When an In atom (bonded to 6 O; 3.12 Å from the defect) at interstitial H (charge +1; as a hydroxyl; nearest metals Ga at 2.4 Å, In at 2.6 Å, In at 2.7 Å, In at 2.8 Å and In at 3.1 Å) in amorphous In-Ga oxide (In:Ga = 3:1) is calculated with DFT-r2SCAN (remark: such values missed their lab check, which had only other elements; a learned potential made the glass), the ¹¹⁵In C_Q is -209 MHz and the asymmetry parameter of the nuclear quadrupole interaction is 0.56.
We ran r2SCAN molecular dynamics on one impact of a neutral 5 eV H atom on initially clean Si(100)-p(2×2) buckled-dimer surface with F at a coverage of 13.5 × 10¹⁴ cm⁻² (normal impact, aimed 0.1 Å from the top Si atom, perpendicular distances of the path 1.30 Å to F 0.8 Å above the top and 1.50 Å to F 0.6 Å above the top, slab temperature 0 K, depth zero at the host's highest atom, positive into the slab, negative above) (remark: one trajectory, not a mean) and found that its rise in potential energy 0.3 fs into the simulation is -0.02 eV, its rise in potential energy 2.3 fs into the simulation is 0.01 eV, its rise in potential energy 4.4 fs into the simulation is 0.28 eV, its rise in potential energy 6.8 fs into the simulation is 1.69 eV, its rise in potential energy 8.9 fs into the simulation is 4.17 eV and its rise in potential energy 10.5 fs into the simulation is 0.88 eV.
We ran HSE06 on r2SCAN geometries on a Zn atom (neighbours O at 1.93, 1.93 and 2.08 Å; nearest metal Zn at 2.64 Å; 1.68 Å from the defect) with the most spin in its sphere at an O vacancy with one H 2.3 Å away (charge 0; as H on metal; the missing O was bonded to 1 In and 3 Zn; the metals nearest to the vacant site are Zn at 1.7 Å, Zn at 1.8 Å, Zn at 1.8 Å, In at 2.3 Å and Ga at 3.6 Å) in amorphous In-Ga-Zn oxide (In:Ga:Zn = 1:1:4) (remark: not checked against measurements; a learned potential made the glass; it may ionize in a larger cell; the isotropic part lacks core polarization; this form is never the stable one in HSE06) and found that its isotropic ⁶⁷Zn hyperfine coupling constant is 220 MHz, its zinc-67 principal hyperfine parameter A of smallest magnitude is 206 MHz, its intermediate-magnitude principal component of the zinc-67 hyperfine interaction is 211 MHz and its principal ⁶⁷Zn HFCC (largest in magnitude) is 243 MHz.
We ran r2SCAN+rVV10 on pyridine adsorbed on fluorinated anatase TiO2(001), with 4.7 terminal F per nm² (molecularly adsorbed at 0.78 per nm²) (remark: not checked against measurements; the real surface's reconstruction is left out) and found that its E_slab+ads − E_slab − E_ads,free is -1.46 eV.
We ran PBEsol ΔSCF on r2SCAN+rVV10 geometries on a Cl atom (bonded to Ta; one of 5 alike) of intact adsorbed TaCl5 on clean GaAs(110) slab (θ = 0.74 nm⁻²) (remark: its lab check passed, but had no case like this; less sure, as electrons probably drifted into a level that the hole pulls down) and found that its Cl 2p3/2 binding energy (referenced to the vacuum level of the adsorbate-free surface, calibrated to one measured line) is 203.93 eV.
When the reaction SiH3Cl* → SiH3* + Cl* on Ru/Si-terminated CsCl-type RuSi(110) precovered with 6.2 CO per nm² (0.97 nm² cell) is calculated with harmonic transition-state theory on rev-vdW-DF2 (remark: this method missed its lab check on clean surfaces' barriers; the surface itself rearranges), the log10 kb (s⁻¹ per site, unit coverages) at 300 °C is 5.6.
We ran DD-PBE0 on HSE06 geometries on interstitial Ir (Ir(i)) in alpha-aluminum oxide (charge 0, spin 1/2, about C1 symmetry, nucleus: O with 4 Al at 1.90 to 2.00 Å and 1 Ir at 2.48 Å, 2.48 Å from the atom with the most spin) (remark: this charge is never the stable one; the sign means little, as η is near 1) and found that its ¹⁷O nuclear quadrupole coupling e²Qq/h is -1.43 MHz.
We ran PBE0-D3(BJ)//ωB97X-D3(BJ) on the gas-phase oxidative addition Ir(CH2CHCH2)(CO)3 + CH4 → IrH(CH2CHCH2)(CH3)(CO)3 (remark: the same calculation in ωB97M-V missed its lab check on activation energies) and found that its singlet TS enthalpy relative to isolated reactants (T = 298 K) is 160.8 kJ/mol.
When a short-circuited Au(110)/Hf0.5Zr0.5O2(001)/Au(110) capacitor with a polar Pca2_1 film (8 cation planes in the ordered alloy film, lattice mismatch taken up by straining the fcc gold, sharp-interface monodomain model, polarization relative to the cubic fluorite parent) is calculated with PBEsol with a finer k-mesh on r2SCAN+rVV10 geometries (remark: the same calculation in HSE06 missed its lab check; the electrode is strained by up to 6.0%; an electrode reconstructed), the electron injection barrier at the electrode from which the polarization points away is 2.75 eV, the electron Schottky barrier height with polarization pointing toward the interface is 2.84 eV, the depth of the valence-band maximum below the electrode Fermi level (P away from the interface) is 1.35 eV and the depth of the valence-band maximum below the electrode Fermi level (P toward the interface) is 1.27 eV.
We ran r2SCAN+rVV10 on the reaction Ca* + pyridine(g) → Ca(py)* (py = pyridine) at a top Ca atom (originally bonded to 7 F) on CaF2(111) (1.52 nm² cell) (remark: not checked against measurements) and found that its energy of reaction for ligand uptake is -0.69 eV.
When interstitial O (O(i)) in beta-gallium(III) oxide (space group C2/m, No. 12) (total spin moment of 1 μB in the +1 charge state and 0 μB in the 0 charge state) is calculated with DFT-r2SCAN (remark: from an extrapolated curve; such values missed their lab check), the E(q = +1, Req of q = 0) − E(q = +1, Req of q = +1) is 1.21 eV and the mean number of phonons emitted (Huang–Rhys factor) on relaxing in charge state +1 from the charge 0 geometry is 37.
We ran HSE06 on r2SCAN+rVV10 geometries on a free-standing (001) slab of polar orthorhombic (Pca21) ZrO2 with 6 cation layers (polar axis c, with 1 × (O²⁻ added on the positive face and O²⁻ taken off on the negative face) per 27 Å² cell, faces named by its polarization as cut) (remark: not checked against measurements; the film left that phase as it relaxed, and what it became depends on the search; rough, as the bare film leaves this phase) and found that its ΔE per added surface charge pair vs. the bare slab (ΔE < 0 is favorable) is 0.000 eV.
When atomic H adsorbed on Si-terminated NbSi2(10-12) precovered with 7.8 CH3 per nm² (1.53 nm² cell) is calculated with rev-vdW-DF2 (remark: the surface itself rearranges; may include a further rebuilding of the surface), the Bader net charge Q_ads is -0.65 e, the adsorption-induced work function shift Δφ is -0.20 eV and the highest harmonic wavenumber of the adsorbate is 1503 1/cm.
When an H atom (neighbours Ga at 1.61 Å (which has 3 O), Ga at 1.75 Å (4 O); nearest O at 2.57 and 2.57 Å) at an O vacancy with one H 3.6 Å away (charge -1; as H on metal; the missing O was bonded to 2 Ga and 1 Zn; the metals nearest to the vacant site are Ga at 1.5 Å, Ga at 1.6 Å, Zn at 2.1 Å, Ga at 3.2 Å and Ga at 3.2 Å) in amorphous ternary oxide containing gallium and zinc in a mole ratio of 2 to 1 is calculated with DFT-r2SCAN (remark: such values missed their lab check, which had only other elements; a learned potential made the glass; metals trap two of the electrons; includes a lasting rearrangement of the glass), the C_Q(²H) is 0.089 MHz and the asymmetry parameter of the nuclear quadrupole interaction is 0.25.
When the band of the Si-O stretch of OH bonded to Si (mixed with the bend of OH bonded to Si; motion of the slab's own bonds; one mode per cell) at the reacting site before the step O-Hf(OMe)3* + H2S → O-Hf(OMe)2(SH)* + MeOH (earlier: Hf(OMe)4 monomer binds at O-H and loses OMe as MeOH) on α-cristobalite SiO2(101) with a single-silanol density of 4.9 nm⁻² (1.6 nm² per periodic cell) is calculated with rev-vdW-DF2, the average length of the stretching bonds is 1.631 Å.
We ran HSE06+D3(BJ) on interstitial hydrogen near the interface between amorphous HfO2 and monolayer MoS2 (site 0.4 Å deep in the MoS2 monolayer from interface 2, bound to 1 O (charge +1) or to 1 Hf (charge -1)) (remark: one site in one model; one charge is only metastable; this method missed its lab check) and found that its Fermi level at the +1/0 charge-state crossover, relative to the monolayer MoS2 VBM is 4.26 eV, its (+1/0) defect level below EC of 1L MoS2 is -2.14 eV, its +1/0 trap level above the valence band edge of amorphous HfO2 is 5.18 eV, its EC − Et (+1/0, a-HfO2) is 0.38 eV, its Fermi level at the +1/-1 charge-state crossover, relative to the monolayer MoS2 VBM is 3.01 eV and its (+1/-1) defect level below EC of 1L MoS2 is -0.89 eV.